DFT results

rev-vdW-DF2 predicts that Bi(NMe2)3 adsorbed on bare Cu(111) (coverage 0.67 per nm², intact) (remark: partly dissociated, with a bond stretched by over 18%; at best metastable, as a reacted form is lower in r2SCAN+rVV10) has a shortest adsorbate–surface Bi–Cu distance of 2.74 Å.